{"compound": "ZnCdMg₂O₄", "space_group": "P4/mmm", "method": "DFT-PBEsol", "lattice constant a [Å]": 4.394, "lattice parameter c [Å]": 4.395, "mass per unit volume [g/cm^3]": 5.681, "mean nearest-neighbor separation [Å]": 2.197}